Computed values

Nb2Cr3Ir [P63/mmc]; r2SCAN; magnitude of e²qQ/h at the Cr site 6.19 MHz; position of the highest-frequency peak in the chromium NQR spectrum 3.19 MHz
VNb2Te4 [C2/m]; r2SCAN; magnitude of e²qQ/h at the V site 0.560 MHz; position of the highest-frequency peak in the vanadium NQR spectrum 0.120 MHz
ZnCuKS2 [Cmme]; r2SCAN; magnitude of e²qQ/h at the Cu site 60.5 MHz; position of the highest-frequency peak in the copper NQR spectrum 30.8 MHz; principal component of the electric field gradient at the zinc site 1.81 ×10²¹ V/m²; EFG asymmetry parameter η at the Zn site 0.32; magnitude of e²qQ/h at the Zn site 5.34 MHz; position of the highest-frequency peak in the zinc NQR spectrum 1.57 MHz
CaBaGe2 [Pnma]; r2SCAN; magnitude of e²qQ/h at the Ca site 1.66 MHz; position of the highest-frequency peak in the calcium NQR spectrum 0.340 MHz
Zn2Au9MgCa2 [C222]; r2SCAN; magnitude of e²qQ/h at the Mg site 2.47 MHz; position of the highest-frequency peak in the magnesium NQR spectrum 0.741 MHz
Zr6NiAl2 [P-62m]; r2SCAN; magnitude of e²qQ/h at the Al site 10.7 MHz; position of the highest-frequency peak in the aluminum NQR spectrum 3.21 MHz
CrVC [P3m1]; r2SCAN; magnitude of e²qQ/h at the Cr site 8.78 MHz; position of the highest-frequency peak in the chromium NQR spectrum 4.39 MHz; principal component of the electric field gradient at the carbon site 0.04 ×10²¹ V/m²
Mg2ScLa3 [P4/mmm]; r2SCAN; magnitude of e²qQ/h at the Mg site 1.39 MHz; position of the highest-frequency peak in the magnesium NQR spectrum 0.417 MHz
InMg2Sc3 [P-3m1]; r2SCAN; magnitude of e²qQ/h at the In site 10.2 MHz; position of the highest-frequency peak in the indium NQR spectrum 1.70 MHz
BiLa3N [P63/mmc]; r²SCAN+rVV10; magnitude of e²qQ/h at the Bi site 16.3 MHz; position of the highest-frequency peak in the bismuth NQR spectrum 2.71 MHz; principal component of the electric field gradient at the nitrogen site -0.62 ×10²¹ V/m²; EFG asymmetry parameter η at the N site 0.00; magnitude of e²qQ/h at the N site 0.305 MHz; position of the highest-frequency peak in the nitrogen NQR spectrum 0.228 MHz
Nb3InS6 [P63/mcm]; r2SCAN; magnitude of e²qQ/h at the S site 6.97 MHz; position of the highest-frequency peak in the sulfur NQR spectrum 3.56 MHz
GaRh5V2 [Pbam]; r2SCAN; magnitude of e²qQ/h at the Ga site 14.4 MHz; position of the highest-frequency peak in the gallium NQR spectrum 7.21 MHz
C10H9BrRu [P21/m]; r²SCAN+rVV10; magnitude of e²qQ/h at the Br site 568 MHz; position of the highest-frequency peak in the bromine NQR spectrum 284 MHz
TiSb3S8 [R-3m]; r²SCAN+rVV10; magnitude of e²qQ/h at the Sb site 31.0 MHz; position of the highest-frequency peak in the antimony NQR spectrum 8.76 MHz
CuEr2KSe4 [Cmcm]; r2SCAN; magnitude of e²qQ/h at the Cu site 14.1 MHz; position of the highest-frequency peak in the copper NQR spectrum 7.92 MHz
Ca2Cu3O4Br2 [I4/mmm]; r²SCAN+U; magnitude of e²qQ/h at the O site 4.22 MHz; position of the highest-frequency peak in the oxygen NQR spectrum 1.13 MHz; principal component of the electric field gradient at the bromine site 0.99 ×10²¹ V/m²; EFG asymmetry parameter η at the Br site 0.00; magnitude of e²qQ/h at the Br site 7.38 MHz; position of the highest-frequency peak in the bromine NQR spectrum 3.69 MHz
ZrNp2Cs2Se6 [C2/m]; r²SCAN+rVV10; magnitude of e²qQ/h at the Zr site 2.41 MHz; position of the highest-frequency peak in the zirconium NQR spectrum 0.651 MHz
Al2ZnLa [Pnma]; r2SCAN; magnitude of e²qQ/h at the Zn site 6.43 MHz; position of the highest-frequency peak in the zinc NQR spectrum 1.74 MHz
GaAgOS [P21/c]; r2SCAN; magnitude of e²qQ/h at the S site 14.7 MHz; position of the highest-frequency peak in the sulfur NQR spectrum 7.91 MHz
CsNaB2F8 [R-3]; r2SCAN; magnitude of e²qQ/h at the Na site 0.241 MHz; position of the highest-frequency peak in the sodium NQR spectrum 0.121 MHz; principal component of the electric field gradient at the boron site 0.06 ×10²¹ V/m²; EFG asymmetry parameter η at the B site 0.00; magnitude of e²qQ/h at the B site 0.059 MHz; position of the highest-frequency peak in the boron NQR spectrum 0.029 MHz
C11H14ClNOS [P21]; r²SCAN+rVV10; magnitude of e²qQ/h at the N site 3.66 MHz; position of the highest-frequency peak in the nitrogen NQR spectrum 2.99 MHz; principal component of the electric field gradient at the sulfur site -18.0 ×10²¹ V/m²; EFG asymmetry parameter η at the S site 0.55; magnitude of e²qQ/h at the S site 30.3 MHz; position of the highest-frequency peak in the sulfur NQR spectrum 15.9 MHz
GaRh2Ta2Sb [I-42d]; r2SCAN; magnitude of e²qQ/h at the Sb site 21.7 MHz; position of the highest-frequency peak in the antimony NQR spectrum 6.52 MHz
CsLiCoI4 [P21/m]; r²SCAN+U+rVV10; magnitude of e²qQ/h at the Li site 0.0077 MHz; position of the highest-frequency peak in the lithium NQR spectrum 0.0044 MHz; principal component of the electric field gradient at the cobalt site -0.58 ×10²¹ V/m²; EFG asymmetry parameter η at the Co site 0.27; magnitude of e²qQ/h at the Co site 5.90 MHz; position of the highest-frequency peak in the cobalt NQR spectrum 1.26 MHz
Sn4CuPt3La2 [P-4m2]; r2SCAN; magnitude of e²qQ/h at the Cu site 5.02 MHz; position of the highest-frequency peak in the copper NQR spectrum 2.51 MHz
Rb2SrCaF6 [P21/c]; r2SCAN; magnitude of e²qQ/h at the Sr site 6.20 MHz; position of the highest-frequency peak in the strontium NQR spectrum 1.03 MHz; principal component of the electric field gradient at the calcium site 0.28 ×10²¹ V/m²; EFG asymmetry parameter η at the Ca site 0.23; magnitude of e²qQ/h at the Ca site 0.273 MHz; position of the highest-frequency peak in the calcium NQR spectrum 0.058 MHz
RhK2CsO4 [I-42m]; r2SCAN; magnitude of e²qQ/h at the K site 5.72 MHz; position of the highest-frequency peak in the potassium NQR spectrum 2.86 MHz; principal component of the electric field gradient at the rhodium site 5.90 ×10²¹ V/m²; EFG asymmetry parameter η at the Rh site 0.00; principal component of the electric field gradient at the oxygen site 14.4 ×10²¹ V/m²; EFG asymmetry parameter η at the O site 0.15
NbBiBa2O6 [R-3]; r2SCAN; magnitude of e²qQ/h at the Bi site 6.34 MHz; position of the highest-frequency peak in the bismuth NQR spectrum 1.06 MHz; principal component of the electric field gradient at the niobium site 0.74 ×10²¹ V/m²; EFG asymmetry parameter η at the Nb site 0.00; magnitude of e²qQ/h at the Nb site 5.76 MHz; position of the highest-frequency peak in the niobium NQR spectrum 0.961 MHz
ZrTiSbAs [P63mc]; r2SCAN; magnitude of e²qQ/h at the Ti site 8.75 MHz; position of the highest-frequency peak in the titanium NQR spectrum 1.88 MHz; principal component of the electric field gradient at the antimony site -4.85 ×10²¹ V/m²; EFG asymmetry parameter η at the Sb site 0.00; magnitude of e²qQ/h at the Sb site 63.6 MHz; position of the highest-frequency peak in the antimony NQR spectrum 19.1 MHz
NiMnCaAs2 [I-4m2]; r2SCAN; magnitude of e²qQ/h at the Mn site 15.2 MHz; position of the highest-frequency peak in the manganese NQR spectrum 4.56 MHz; principal component of the electric field gradient at the nickel site 1.23 ×10²¹ V/m²; EFG asymmetry parameter η at the Ni site 0.00; magnitude of e²qQ/h at the Ni site 4.83 MHz; position of the highest-frequency peak in the nickel NQR spectrum 2.42 MHz
Cu2RuLa8 [C2/m]; r2SCAN; magnitude of e²qQ/h at the Cu site 11.8 MHz; position of the highest-frequency peak in the copper NQR spectrum 5.91 MHz
La2Au4GaAl3 [P-4m2]; r2SCAN; magnitude of e²qQ/h at the Ga site 10.3 MHz; position of the highest-frequency peak in the gallium NQR spectrum 5.14 MHz
ZrUBaO6 [P-31c]; r2SCAN; magnitude of e²qQ/h at the O site 0.642 MHz; position of the highest-frequency peak in the oxygen NQR spectrum 0.184 MHz